Computed values

r2SCAN on r2SCAN+rVV10 geometries predicts that a surface O atom (bonded to La, and to C of the adsorbate; 1.8 Å above the adsorbate-free surface's top heavy atom) beside intact adsorbed Mo(CO)6 on bare hexagonal La2O3(0001) (coverage 0.83 per nm²) (remark: a bond of the surface opens; a little less sure, as it converged slowly) has a Bader charge of O (with the core hole, counting its charge) of -0.75 e.
r2SCAN gives TiO2 (I41/amd) (anatase structure) a Bader charge of O (on the site beside 3 Ti) of -1.18 e and a Bader charge of Ti (on the site beside 6 O) of 2.36 e.
r2SCAN on r2SCAN+rVV10 geometries predicts that a surface O atom (bonded to 3 Hf, and to Hf of the adsorbate; 1.3 Å below the adsorbate-free surface's top heavy atom) beside the adsorbed product of the step O-Hf(OtBu)3* + H2O → O-Hf(OH)(OtBu)2* + tBuOH (earlier: Hf(OtBu)4 binds at O-H and loses OtBu as tBuOH) on hydroxyl-covered monoclinic HfO2(-111) with OH densities of 2.3 nm⁻² (terminal) and 2.3 nm⁻² (bridging) (coverage 0.76 × 10¹⁴ cm⁻²) (remark: the product may have lower forms) has a Bader charge of O (ground state) of -1.35 e and a Bader charge of O (with the core hole, counting its charge) of -0.82 e.
r2SCAN on r2SCAN+rVV10 geometries gives an O atom (in a molecule with no bond to the surface; bonded to C) of intact adsorbed benzaldehyde on Ru(0001), with a full layer of H in fcc hollows (coverage 0.99 per nm²) (remark: a charge-transfer final state, so the main line may lie higher) a Bader charge of O (with the core hole, counting its charge) of -0.72 e and an adsorbate's gain of Bader electrons with the core hole (which overstates the charge transfer) of 0.74.
r2SCAN predicts that Sn_Ga-Al_Ga in beta-Ga2O3 (charge +1, on the Ga site with 6 O at 1.94 to 2.07 Å, atom: O with 2 Ga at 1.90 to 2.07 Å, 1 Al at 2.05 Å and 1 Sn at 2.11 Å, 2.1 Å from the defect) has a Bader charge of O (ground state) of -1.37 e and a change in the Bader charge of O (from the perfect crystal) of -0.06 e.
r2SCAN gives Ta_Zr-Ge_Zr in monoclinic ZrO2 (P21/c) (charge +1, atom: O with 1 Ge at 1.93 Å, 1 Ta at 2.11 Å and 1 Zr at 2.22 Å, 1.9 Å from the defect) a Bader charge of O (ground state) of -1.28 e and a change in the Bader charge of O (from the perfect crystal) of 0.02 e.
r2SCAN gives Zr_Si-Mg_Si in α-quartz SiO2 (P3221) (charge state -2) a Bader charge of O (one atom 3.3 Å from the defect's centre) of -1.49 e, a Bader charge of Si (one atom 3.4 Å from the defect's centre) of 3.21 e, a Bader charge of Si (one atom 3.7 Å from the defect's centre) of 3.22 e, a Bader charge of Si (one atom 3.8 Å from the defect's centre) of 3.20 e, a Bader charge of Si (one atom 3.9 Å from the defect's centre) of 3.20 e and a Bader charge of Si (one atom 4.1 Å from the defect's centre) of 3.21 e.
r2SCAN on r2SCAN+rVV10 geometries gives a surface O atom (bonded to H and 2 Al, and to W of the adsorbate; 0.1 Å above the adsorbate-free surface's top heavy atom) beside the adsorbed product of the step O-H* + O-WCl4* → (O)2WCl3* + HCl (earlier: WCl5 binds at O-H and loses Cl as HCl) on hydroxylated α-Al2O3(0001), with 15.3 bridging OH per nm² (coverage 0.73 per nm²) (remark: the product may have lower forms) a Bader charge of O (ground state) of -1.40 e and a Bader charge of O (with the core hole, counting its charge) of -0.92 e.
r2SCAN on r2SCAN+rVV10 geometries predicts that an O atom (in a molecule with no bond to the surface; bonded to H and C; accepting an H bond from N, donating an H bond to N) of intact adsorbed EtOH on amorphous Si3N4 with 4.3 NH2 and 4.3 NH per nm² (coverage 0.86 per nm²) (remark: one small patch, and a learned potential made the glass; the surface is metastable, as it has a lower form) has a Bader charge of O (ground state) of -1.24 e, a Bader charge of O (with the core hole, counting its charge) of -0.77 e and an adsorbate's gain of Bader electrons with the core hole (which overstates the charge transfer) of 0.14.
r2SCAN gives Ga_Mg-B_Mg in rock salt MgO (charge state 0) a Bader charge of O (mean over 2 atoms 1.4 Å from the defect's centre) of -1.65 e, a Bader charge of Mg (mean over 2 atoms 2.6 Å from the defect's centre) of 1.68 e, a Bader charge of O (one atom 2.6 Å from the defect's centre) of -1.60 e, a Bader charge of O (one atom 2.7 Å from the defect's centre) of -1.62 e, a Bader charge of Mg (mean over 2 atoms 2.7 Å from the defect's centre) of 1.67 e and a Bader charge of O (mean over 2 atoms 2.8 Å from the defect's centre) of -1.64 e.
r2SCAN on r2SCAN+rVV10 geometries predicts that a surface O atom (bonded to 3 In, and to Si of the adsorbate; 0.2 Å above the adsorbate-free surface's top heavy atom) beside reacted SiH2Cl2 (split into ClH2Si (on O) and Cl (on In)) on pristine bixbyite-type In2O3(111) (coverage 0.56 × 10¹⁴ cm⁻²) (remark: other products may be lower) has a Bader charge of O (ground state) of -1.51 e and a Bader charge of O (with the core hole, counting its charge) of -0.91 e.
r2SCAN predicts that Y_Zr-F_O in zircon-type ZrSiO4 (charge state 0) has a Bader charge of O (mean over 3 atoms 3.3 Å from the defect's centre) of -1.49 e and a Bader charge of O (mean over 3 atoms 3.5 Å from the defect's centre) of -1.49 e.
r2SCAN predicts that Ti_Hf-Sc_Hf in HfZrO4 (Pc) (polar orthorhombic phase, Hf and Zr in alternate (001) planes, charge -1, atom: O with 1 Ti at 1.83 Å, 1 Zr at 2.23 Å and 1 Sc at 2.27 Å, 1.8 Å from the defect) has a Bader charge of O (ground state) of -1.22 e and a change in the Bader charge of O (from the perfect crystal) of 0.10 e.
r2SCAN on r2SCAN+rVV10 geometries gives a surface O atom (bonded to H and Zn, and to Al of the adsorbate; accepting an H bond from O; 0.1 Å above the adsorbate-free surface's top heavy atom) beside the adsorbed product of the step O-H* + AlMe3 → O-AlMe2* + CH4 on hydroxylated wurtzite ZnO(10-10), with 3.0 terminal OH, 3.0 bridging OH and 3.0 H2O per nm² (coverage 0.75 per nm²) (remark: the product may have lower forms) a Bader charge of O (ground state) of -1.39 e and a Bader charge of O (with the core hole, counting its charge) of -0.90 e.
r2SCAN predicts that V_O-Al_Si in HfSiO4 (I41/amd) (charge state +1) has a Bader charge of O (mean over 2 atoms 3.3 Å from the defect's centre) of -1.48 e, a Bader charge of O (one atom 3.4 Å from the defect's centre) of -1.50 e, a Bader charge of Hf (one atom 3.5 Å from the defect's centre) of 2.70 e, a Bader charge of O (mean over 2 atoms 3.8 Å from the defect's centre) of -1.49 e, a Bader charge of Si (one atom 4.0 Å from the defect's centre) of 3.18 e and a Bader charge of Si (one atom 5.1 Å from the defect's centre) of 3.18 e.
r2SCAN on r2SCAN+rVV10 geometries gives an O atom (in ClO2W; bonded to W, and to Cu of the surface; one of 2 alike) of reacted WO2Cl2 (split into ClO2W (on Cu) and Cl (on Cu)) on clean Cu(111) (coverage 1.14 × 10¹⁴ cm⁻²) (remark: other products may be lower) a Bader charge of O (ground state) of -0.93 e, a Bader charge of O (with the core hole, counting its charge) of -0.65 e and an adsorbate's gain of Bader electrons with the core hole (which overstates the charge transfer) of 0.85.